We ran HSE06 on an adatom of Cr on free-standing monolayer 2H-MoSe2 (remark: a hybrid suits the metal reservoir poorly; not checked against measurements) and found that its neutral defect formation energy referenced to bcc Cr is 2.17 eV.

We ran r²SCAN+rVV10 on the reaction N-H* + Mo(NtBu)2(NMe2)2 → N-Mo(NtBu)2(NMe2)* + HNMe2 (first ligand exchange) on β-Si3N4(0001) with 6.0 NH2 and 6.0 NH per nm² (1.50 nm² cell) and found that its d(Mo-N) of the new bond, product is 1.97 Å.

We ran RPBE//rev-vdW-DF2 on Ni(CH2CHCH2)* -> Ni(CH2CCH2)* + H* on δ-Ni2Si(100) with Ni termination, in the b < a < c setting (remark: the barrier may be too low, as DFT didn't follow the whole path) and found that its activation energy from the adsorbed reactant is 1.07 eV.

When B_{In} in rhombohedral ZnInGaO4 (R3m) is calculated with r2SCAN (remark: this charge state isn't settled), the d_min(B–O), q = +3 is 1.48 Å and the off-centre displacement of the B atom at charge +3 is 0.76 Å.

We ran HSE06 on B_{In} in bixbyite In2O3 (Wyckoff 24d, CN = 6 (O), d_avg = 2.19 Å) (remark: the carriers may be the host's own; a charge may not be stable; a further charge may be stable) and found that its highest thermodynamically stable charge state is 4 e.

When the reaction NH2NH* → NH2N* + H* on Ru(10-11) is calculated with RPBE//rev-vdW-DF2, the activation energy from the adsorbed reactant is 1.21 eV.

We ran r²SCAN with semicore states on the 24 Zn atoms in amorphous multicomponent oxide with In, Ga and Zn cations in a mole ratio of 3:1:2 (undefected host, quenched structure no. 5) (remark: such values missed their lab check; a learned potential made the glass) and found that its site-averaged absolute value of C_Q for ⁶⁷Zn (all Zn sites) is 20.1 MHz, its mean absolute ⁶⁷Zn quadrupolar coupling constant C_Q over the 20 sites coordinated by 4 O atoms is 21.6 MHz and its mean absolute ⁶⁷Zn quadrupolar coupling constant C_Q over the 3 sites coordinated by 5 O atoms is 11.8 MHz.

We ran r²SCAN+rVV10 on an inhibitor layer of acetylacetone (enol) (bound by Hacac + OH* → C5H7O2* + H2O) on amorphous Ta2O5 with 4.7 OH per 100 Å² of surface (lateral cell area: 1.27 nm²) (remark: this method missed its lab check on layers' densities and losses; one patch of a glass that a learned potential made; the slab has a lower form) and found that its ΔE per molecule added, θ = 0 → 0.8 nm⁻² is -0.85 eV, its ΔE per molecule added, θ = 0.8 → 1.6 nm⁻² is -0.59 eV, its ΔE per molecule added, θ = 1.6 → 2.4 nm⁻² is -0.17 eV, its ΔE per molecule added, θ = 2.4 → 3.1 nm⁻² is 0.07 eV and its ΔE per molecule added, θ = 3.1 → 3.9 nm⁻² is 0.45 eV.

When Al on C's site in 4H-SiC (P63mc) (on the 2b site with 4 Si neighbours at a mean 1.88 Å) is calculated with r²SCAN with HSE06 band edges (remark: a charge may not be stable; an unsure finite-size correction; the host's gap may be too narrow; this method missed its lab check), the ε(4+/5+) − Ev is 0.11 eV and the Ec − ε(4+/5+) is 3.03 eV.

We ran scalar-relativistic r²SCAN on an isolated pair of neutral Ti and Ru atoms (lowest electronic state found, the interaction energy over the bare nuclei's repulsion) (remark: not checked against measurements; r2SCAN's free Ti atom has a configuration that isn't the lowest in CCSD(T)) and found that its screening function at an interatomic distance of 0.9 Å is 0.0108, its screening function at an interatomic distance of 1 Å is 0.00692, its screening function at an interatomic distance of 1.1 Å is 0.00433, its screening function at an interatomic distance of 1.2 Å is 0.00255, its screening function at an interatomic distance of 1.3 Å is 0.00132 and its screening function at an interatomic distance of 1.4 Å is 0.000488.

We ran B2GP-PLYP-D3(BJ)//ωB97X-D3(BJ) on the dissociative (e,2e) reaction of gas-phase C2H5F leading to atomic H and rearranged CH2FCH2⁺ (parent molecule: fluoroethane) (remark: this method's mean absolute error is over its lab check's limit) and found that its thermochemical threshold at 0 K is 11.97 eV.

When the reaction C2H4(g) → C2H4* (addition to dangling bonds; one C atom bonds to each site) at the two atoms of one dimer (bare Si and bare Si) on otherwise hydrogen-covered silicon (001)-(2×1) surface (2.36 nm² slab cell) is calculated with RPBE//r²SCAN+rVV10 (remark: not checked against measurements), the adsorption energy of the reactant before it reacts (negative values mean binding) is -0.08 eV and the E(product) − E(separated reactants) is -1.71 eV.

When tricarbonyl(1,3-cyclohexadiene)ruthenium adsorbed on a full inhibitor layer of pyridine (bound by pyridine → C5H4N* + ½ H2; 4.5 per nm²) on bare TiN(100) (1.78 nm² cell) is calculated with rev-vdW-DF2//r²SCAN+rVV10 (remark: not checked against measurements; its electronic state is in doubt), the adsorption energy for molecular (undissociated) adsorption, negative if favourable is -0.46 eV.

When one impact of a neutral 25 eV Ar atom on uncovered (-111) face of HfO2 in the monoclinic phase (incidence along the surface normal, impact parameter 0.80 Å with respect to O at 1.2 Å depth and 1.59 Å with respect to Hf at 1.2 Å depth, surface temperature 0 K, depth counted downward from the top host atom) is calculated with r²SCAN molecular dynamics (remark: one trajectory, not a mean), the kinetic energy (KE) of the substrate atoms at a simulation time of 1.2 fs is 0.00 eV, the kinetic energy (KE) of the substrate atoms at a simulation time of 7.1 fs is 0.00 eV, the kinetic energy (KE) of the substrate atoms at a simulation time of 13 fs is 0.00 eV, the kinetic energy (KE) of the substrate atoms at a simulation time of 19 fs is 0.03 eV, the kinetic energy (KE) of the substrate atoms at a simulation time of 25.3 fs is 0.88 eV and the kinetic energy (KE) of the substrate atoms at a simulation time of 33.5 fs is 7.20 eV.

When the gas-phase EI fragmentation pathway HfCl3(OH) + e⁻ → HfCl2(OH) + Cl⁺ + 2e⁻ is calculated with B2GP-PLYP-D3(BJ)//ωB97X-D3(BJ) (remark: not checked against measurements), the thermochemical threshold at 0 K is 18.18 eV.

When the initial uptake of tricarbonyl(2,3-dimethylbutadiene)ruthenium after the inhibitor (dimethylamino)trimethylsilane (100 Pa; a full layer wherever it stays) on clean Ru(0001) vs. SiOCH modelled as methylated a-SiO2 with 2.8 Si-CH3/nm² and 1.4 OH/nm² (partial pressure of the precursor: 10 Pa) is calculated with transition-state theory on r²SCAN+rVV10 (no better than guessing on published processes) (remark: this method missed its lab check on sticking probabilities; first steps on ideal surfaces, not a film's selectivity; one patch of a glass that a learned potential made; the limits are for a further step that takes 1 s or no time; the slab may have a lower form; this approach missed its lab check on selectivity; uptake on Ru(0001) is rough; uptake on SiOCH is rough), the lower limit of log10 of the uptake-rate ratio Ru(0001)/SiOCH at 250 °C is 5.9, the lower limit of log10 of the uptake-rate ratio Ru(0001)/SiOCH at 350 °C is 4.8, the maximum log10 ratio of uptake rates, Ru(0001) over SiOCH, at 250 °C (upper bound) is 8.8 and the maximum log10 ratio of uptake rates, Ru(0001) over SiOCH, at 350 °C (upper bound) is 9.4.

We ran r²SCAN+rVV10 on polar orthorhombic (Pca21) Hf0.5Zr0.5O2 with Zn on 9.38% of the cation sites and compensating vacancies on 4.69% of the O sites (stress-free, one quasi-random Zr15Hf14Zn3O61 cell) and found that its ⟨Z*⟩ of Zn is 2.45 e, its ⟨Z*⟩ of Hf is 5.14 e, its ⟨Z*⟩ of Zr is 5.29 e and its ⟨Z*⟩ of O is -2.60 e.

When the aqueous conversion of [Ag(H2O)5]⁺ (trigonal bipyramidal, singlet) to [Ag(H2O)3]⁺ (trigonal planar, singlet) (liquid water as the balancing species) is calculated with ωB97M-V/SMD//B3LYP-D4 with no outer waters (remark: not checked against measurements; a structure keeps a stray imaginary mode), the standard Gibbs energy change (ΔG°, 25 °C) is -5.5 kJ/mol.

We ran r²SCAN+rVV10//rev-vdW-DF2 on the reaction SiH3OC(CF3)(CHC(CF3)(O))* → SiH2OC(CF3)(CHC(CF3)(O))* + H* on Rh(211) (remark: the same calculation in rev-vdW-DF2 missed its lab check; a much lower path may exist; it probably has a faster way to split; no saddle was found on the path; the slab's lower magnetic state isn't used; further bonds break past the saddle) and found that its peak energy of the proposed reaction pathway with respect to the adsorbed reactant is 2.41 eV and its E_max of the proposed path vs. gas-phase reactant is -0.60 eV.

When the Al vacancy on Al-terminated Cmmm Al2Ti(001) (ideal cut, lowest-energy termination, with the a axis shorter than b) is calculated with RPBE + transition-state theory with r²SCAN vibrations (remark: the same calculation in r2SCAN missed its lab check on pure metals' adatoms; this ideal face wouldn't be stable in equilibrium), the log₁₀(D⊥ / cm² s⁻¹) of the defect at 300 °C, perpendicular to [100] is -6.9, the lg(δD) for surface mass transport, δD in cm³/s, T = 100 °C, across [100], stoichiometric crystal is -25.3, the lg(δD) for surface mass transport, δD in cm³/s, T = 300 °C, across [100], stoichiometric crystal is -19.6 and the lg(δD) for surface mass transport, δD in cm³/s, T = 400 °C, across [100], stoichiometric crystal is -18.0.

We ran HSE06+D3(BJ)//r²SCAN+rVV10 on In4 on S-deficient monolayer MoS2 (freestanding, one S vacancy per 16 top S sites) (lowest total energy among the structures sampled, no cluster-surface reaction) (remark: the same calculation in r2SCAN+rVV10 missed its lab check; each separated part has a vacancy of its own; the flat form isn't level) and found that its ΔE of fission into supported clusters of size 2 and 2 is -0.80 eV.

We ran r²SCAN-D4//ωB97X-D3(BJ) on the gas-phase ion-pair formation e⁻ + Al(CH2tBu)Cl2 → AlCl2⁻ + CH2tBu⁺ (rearranged) + e⁻ (remark: not checked against measurements) and found that its thermochemical threshold at 0 K is 7.52 eV.

We ran r²SCAN on r²SCAN+rVV10 geometries on the reaction Hf-O + HCl → Hf-Cl + H-O of one molecule with one Hf-O bond in amorphous HfSiO4 (at one 2.11 Å bond picked as typical, with the attacked Hf bonded to 6 O, and the leaving O to 1 Si and 2 Hf at angles of 92° and 135° to the bond) (remark: barely checked against measurements; a learned potential made the glass; probably about 0.2 eV too low, to judge by coupled cluster on molecules; the search is unsure in glasses with a metal; the attacked bond doesn't fully break) and found that its energy of the transition state with respect to the separated reactants (free molecule and glass) is 1.38 eV and its activation energy Ea from the lowest-energy pre-reaction state at the bond is 0.06 eV.

When the gas-phase dissociative electron attachment e⁻ + SnH3(OSiMe3) → SnH2(OSiMe3) + H⁻ is calculated with r²SCAN-D4//ωB97X-D3(BJ) (remark: not checked against measurements), the thermochemical threshold at 0 K is 2.33 eV.

When the hcp Ru(0001) / 14.3 O atoms per nm² / CsCl-type RuAl(110) junction (bottom-to-top order, commensurate at 15:8 surface unit cells, ≤2% strain, close-packed directions aligned) is calculated with r2SCAN (remark: an idealized interface; a lower structure may exist), the mean Bader net charge q of the O atoms in the interfacial layer is -1.64 e, the d_min(O-Al) is 1.78 Å and the d_min(O-Ru) is 2.07 Å.

We ran r²SCAN ΔSCF on r²SCAN+rVV10 geometries on a C atom (in C9H24HfN3; bonded to 2 H, N and C; one of 3 alike) of the adsorbed product of the step Hf(NEtMe)4 → Hf(NEtMe)3* + NEtMe* on bare monoclinic ZrO2(-111) (coverage 0.75 per nm²) (remark: not checked against measurements; the product may have lower forms) and found that its C 1s CLS relative to C bonded to 2 H, one N and one C in an isolated Hf(NEtMe)4 molecule is -0.09 eV, its initial-state part of the C 1s shift (relative to C bonded to 2 H, N and C in gaseous Hf(NEtMe)4) is 1.04 eV and its final-state (screening) part of the C 1s shift (relative to C bonded to 2 H, N and C in gaseous Hf(NEtMe)4) is -1.13 eV.

We ran HISS on interstitial fluorine near the interface between amorphous HfO2 and the underlying amorphous InGa3Zn2O8 (0.1 Å into the amorphous HfO2 from interface 1, bonded to 1 Hf + 1 Zn at charge +1, bonded to 2 Hf + 1 Zn at charge -1, Fermi level at the VBM of amorphous InGa3Zn2O8, against F2 molecules) (remark: one site in one model; not checked against measurements) and found that its formation energy (q = +1) is -2.92 eV, its formation energy (q = 0) is -1.00 eV and its formation energy (q = -1) is 0.84 eV.

We ran r²SCAN + Boltzmann transport with a constant mean free path on L12 NaPb3 (DFT-r2SCAN optimised crystal structure) (remark: this method missed its lab check) and found that its Hall carrier concentration nH at 295 K (from the magnitude of the mean RH) is 6.40 ×10²² cm⁻³ and its μH/λ at 295 K (mean free path λ in nm) is 0.964 cm2/V·s.

We ran LAK ΔSCF on r²SCAN geometries on a Ti atom (bonded to 5 N at 2.04 to 2.13 Å and 1 O at 2.20 Å; bonded to the added O; 2.2 Å into the electrode from the electrode's outer plane) at interstitial O (2.3 Å into the electrode from the electrode's outer plane) in a stack of amorphous HfO2 film with TiN(001) top and bottom electrodes and 5.2 × 10¹⁴ cm⁻² of extra oxygen (remark: atoms' shifts narrowly missed their lab check; one small model of the interface; the stack has a lower, rebuilt form; includes a wider rearrangement of the stack) and found that its XPS binding-energy shift of Ti 2p from the same atom's defect-free value is 0.08 eV.

When the splitting of CrF(g) into atomic chromium and atomic fluorine is calculated with CCSD(T)//ωB97X-D3(BJ) (remark: not checked against measurements), the D_0 is 5.04 eV.

We ran r²SCAN+rVV10 on rescaled rev-vdW-DF2 geometries on B in place of one Mo atom 1.7 Å below the Si-terminated hexagonal MoSi2(10-11) surface (B relaxes off the site) (remark: the same calculation in rev-vdW-DF2 missed its lab check on pure metals) and found that its ΔE_sub (B from BH3(g) − 3/2 H2(g), Mo to Mo(s)) is 1.70 eV.

When Zn substituting for one Al atom at a depth of 4.9 Å in Al/Sc-terminated Al3Sc(111) is calculated with rev-vdW-DF2 (remark: this method missed its lab check on pure metals), the E_f(Zn_Al) with respect to solid Zn and Al is 0.15 eV.